Computed values

| formula | space group | theory | volume [Å³ per atom] |
|---|---|---|---|
| Ti3Cr5 | Im-3m | DFT-PBEsol | 12.8 |